formula; symmetry; system; functional; G/A (ballistic) across (001) [×10¹⁵ S/m²]; G/A (ballistic) across (100) [×10¹⁵ S/m²]; G/A (ballistic) across (010) [×10¹⁵ S/m²]; G/A (ballistic) across (110) [×10¹⁵ S/m²]; G/A (ballistic) across (101) [×10¹⁵ S/m²]; G/A (ballistic) across (011) [×10¹⁵ S/m²]
Y2Al; Pnma; r2SCAN structure, axes b < a < c; r2SCAN meta-GGA; 0.320; 0.318; 0.243; 0.283; 0.304; 0.275